PbHg3SeTe3 [P4/mmm], at 3 GPa | GGA-PBEsol | volume per atom: 26.3 Å³/atom